crystal & space group & theory & energy of mixing from FeSi and FeGe in the Pm-3m structure [meV/atom] \\
\hline
ordered FeSi$_{0.75}$Ge$_{0.25}$ & Im-3m, No. 229 & RPA@r²SCAN & 26.05 \\